Formula, Space group, Functional, Computed band gap in the presence of spin-orbit coupling [eV]
Al3MgPt4Sr2, "P-4m2, No. 115", r²SCAN, 0.00